DFT results

1. orthorhombic H2 Mg2 O5 Si1 (Imm2, No. 44), (001) in-plane biaxial strain of +2%: r2SCAN volume 12 Å³/atom